Calculations on Ag replacing Zr in monoclinic ZrO$_{2}$ (P2$_{1}$/c) (total spin moment of 0 μB in the -1 charge state and 1 μB in the -2 charge state) with DFT-HSE06 (remark: the host also self-traps holes; such energies were too low in their lab check) yield a vertical transition energy for radiative hole capture, initial charge state -2 of 0.91 eV and a vertical optical ionization energy, hole to the valence band, initial charge state -1 of 3.28 eV.

Calculations on a Si self-interstitial in Si (spin state with total moment 1 μB for defect charge +1 and 0 μB for defect charge 0, metastable form of the defect at charge +1) with DFT-HSE06 (remark: one charge is never the lowest (negative U); such energies were too low in their lab check) yield a vertical emission energy for recombination of a conduction band electron with the defect in charge state +1 of 0.33 eV, a vertical optical ionization energy, electron to the conduction band, initial charge state 0 of 1.11 eV and a vertical optical ionization energy, hole to the valence band, initial charge state +1 of 0.80 eV.